With DFT (r2SCAN), we obtain for La₃YSi₈ (No. 115) (spin-orbit: if heavy) a logarithmic average phonon frequency ω_log in r2SCAN, including any spin-orbit correction of 18.9 meV, a r2SCAN London penetration depth λL in the clean limit, including any SOC correction of 50 nm, a r2SCAN superconducting coherence length in the clean limit, including any spin-orbit correction of 227 nm, a superconducting gap variation across the Fermi surface (r2SCAN, SOC-corrected where applicable) of 18 % and a λ × mean-squared phonon energy from r2SCAN (SOC correction included, if any) of 381 meV².
Calculations on Mo₂TcSi (No. 131) (spin-orbit: if heavy) with DFT (r2SCAN) yield a logarithmic average phonon frequency ω_log in r2SCAN, including any spin-orbit correction of 22.0 meV, a r2SCAN London penetration depth λL in the clean limit, including any SOC correction of 41 nm, a r2SCAN superconducting coherence length in the clean limit, including any spin-orbit correction of 152 nm, a superconducting gap variation across the Fermi surface (r2SCAN, SOC-corrected where applicable) of 53 % and a λ × mean-squared phonon energy from r2SCAN (SOC correction included, if any) of 344 meV².